DFT results

trigonal Si3GeO8 (P3m1) was studied in SevenNet-l3i5 (machine-learned potential) (remark: doubtful: the cell and its end members may not have kept one structure), where its enthalpy of mixing ΔH_mix from the P63/mmc end members SiO2 and GeO2 equals 8.494 meV/atom. Within r2SCAN+rVV10, CrWCN (Pmm2) (remark: doubtful: it includes the strain energy of another functional's geometry) is found to have an E_form of -0.29 eV per atom. the (0001) α-quartz germanium dioxide surface (P3221) (7.6 Å thick film) was studied in DFT (PBEsol), where its CBM depth below vacuum equals 5.45 eV. Within PBE+D3(BJ), a neutral tin self-interstitial (Sn_i) in hexagonal SnGe3 (P63mc) (supercell size: 32 atoms) is found to have a density of electronic states g(E) within roughly 0.4 eV on either side of the Fermi level of 0.224 states/eV per atom. Within Stillinger-Weber (force field), trigonal CdZn3S2Se2 (P3m1) is found to have a Hill shear modulus of 31.73 GPa, a modulus of elasticity (Hill average) of 83.28 GPa, a C11 of 118.4 GPa, a C12 of 53.41 GPa, a C13 of 49.44 GPa and a C33 of 123.6 GPa. Within DFT (PBEsol), the (001) tetragonal KNa2SbS4 surface (I-42m) (3.9 Å thick film) is found to have an E_surf of 0.20 J m⁻². Within DFT (PBE), Fe6PtGe (P4/mmm) is found to have a density of electronic states g(E) within roughly 0.4 eV on either side of the Fermi level of 0.861 states/eV per atom, a DOS spin polarization near E_F of -35.35 % and a maximum atom-resolved spin moment of 2.680 μB. trigonal Al2SeS (P-3m1) was studied in RPBE+D3, where its computed E_g equals 1.29 eV. Within DFT (r2SCAN), neutral antisite indium on the gallium sublattice (InGa) in rhombohedral InGaO3 (R3c) (supercell size: 40 atoms) is found to have an average outward relaxation of the first-neighbor shell around the defect of 0.116 Å and a maximum host-atom displacement of 0.147 Å. A (100)-oriented slab of Nb2Mo3 (film thickness ~13 Å, {211}-oriented with respect to the parent cubic axes) was studied in DFT (PBE), where its unit-cell parameter a equals 2.796 Å, its b-axis lattice constant equals 4.532 Å, its avg. NN distance r_NN equals 2.652 Å and its thickness excluding van der Waals radii equals 11.38 Å. Within PBE+D3, the (110) B1 magnesium oxide surface (7.5 Å thick film) is found to have a VBM depth below vacuum of 4.63 eV. Measurements on MgO (Fm-3m) find an ionisation energy of 6.7 eV (MIES). Within DFT (PBE), the (11-20) trigonal Sn3CGe2 surface (P3m1) (8.3 Å thick film) is found to have a VBM depth below vacuum of 4.29 eV. Within r2SCAN+D4+SOC, the (010) monoclinic Ba2SrSi6 surface (C2/m) (6.0 Å thick film) (remark: doubtful: it includes the strain energy of another functional's geometry) is found to have an E_surf of 0.66 J m⁻². monoclinic Ge2Si (C2/m) was studied in DFT (PBE) (remark: doubtful: it includes the strain energy of another functional's geometry), where its E_form equals 0.03 eV per atom. Within DFT (PBEsol), a (0001)-oriented slab of titanium (~9 Å thick, outermost Ti replaced by Ag) is found to have a density of electronic states g(E) within roughly 0.2 eV on either side of the Fermi level of 1.068 states/eV per atom. Within TPSS, cubic Zr6AlSn (Pm-3) is found to have a density of electronic states g(E) within roughly 0.4 eV on either side of the Fermi level of 1.223 states/eV per atom. the (100) tetragonal MnGaGe surface (P4/nmm) (7.9 Å thick film) was studied in DFT (PBE), where its net magnetic moment μ equals 0.87 μB per atom. trigonal MoVS2Te2 (P3m1) was studied in DFT (LDA), where its density of electronic states g(E) within roughly 0.4 eV on either side of the Fermi level equals 0.407 states/eV per atom, its DOS spin polarization near E_F equals -18.11 % and its maximum atom-resolved spin moment equals 0.578 μB. the (001) alpha-zirconium monosilicide surface (10.6 Å thick film) was studied in SevenNet-0 (machine-learned potential), where its E_surf equals 2.11 J m⁻². Within HSE06@PBE, HgAs2O6 (P-31m) is found to have a computed direct gap E_g,dir of 2.900 eV. Within SevenNet-0 (machine-learned potential), CaSn3Ta4O14 (R-3m) is found to have a Hill shear modulus of 75.62 GPa, a modulus of elasticity (Hill average) of 193.3 GPa, a highest Γ-point phonon frequency of the simulation cell of 817.6 1/cm, a Voigt-Reuss-Hill Poisson ratio ν_VRH of 0.278, a polycrystalline P-wave velocity of 5.798 km s⁻¹ and a speed of sound (shear waves, polycrystal) of 3.214 km s⁻¹. Within DFT (PBEsol), the (0001) C40 vanadium disilicide surface (12.6 Å thick film) is found to have a density of electronic states g(E) within roughly 0.2 eV on either side of the Fermi level of 0.632 states/eV per atom, a DOS spin polarization near E_F of -4.88 % and a maximum atom-resolved spin moment of 0.908 μB. Within DFT (PBEsol), the (11-20) wurtzite cadmium selenide surface (4.3 Å thick film) is found to have an E_surf of 0.27 J m⁻². Within LAK, an isolated sheet of rhombohedral bismuth triiodide (2L) is found to have a CBM depth below vacuum of 3.69 eV. Within RPBE, BeCdSn2P4 (I-4) is found to have an E_form of -0.14 eV per atom. Within DFT (PBEsol), a neutral C vacancy (site 1 of 3) in Ti8C5 (R-3m) (26-atom cell, C-rich) is found to have a formation enthalpy of 2.91 eV. Na3BaSr2P3 (Amm2) was studied in MACE-MPA-0 (machine-learned potential), where its Hill shear modulus equals 25.79 GPa, its modulus of elasticity (Hill average) equals 63.67 GPa, its highest Γ-point phonon frequency of the simulation cell equals 230.4 1/cm, its enthalpy of mixing ΔH_mix from the P-62m end members NaSrP and NaBaP equals 2.527 meV/atom, its Voigt-Reuss-Hill Poisson ratio ν_VRH equals 0.234 and its polycrystalline P-wave velocity equals 4.752 km s⁻¹. the (110) cubic trichromium silicide surface (Fm-3m) (4.0 Å thick film) was studied in DFT (PBE) (remark: doubtful: it includes the strain energy of another functional's geometry), where its E_surf equals 2.35 J m⁻². cubic LaY3Al4O12 (Im-3m) was studied in DFT (PBEsol), where its m_e* equals 0.47 m_e. Within PBEsol+D3(BJ), a (110)-oriented slab of cadmium telluride (~12 Å thick, outermost Te replaced by Se) is found to have a CBM depth below vacuum of 4.49 eV. Within RPBE, the (001) bcc iron surface (14.2 Å thick film) is found to have a net magnetic moment μ of 2.52 μB per atom. Within HSE03, an isolated sheet of rhombohedral GeBi2Te4 (R-3m) (1 layer thick) is found to have a CBM depth below vacuum of 4.16 eV.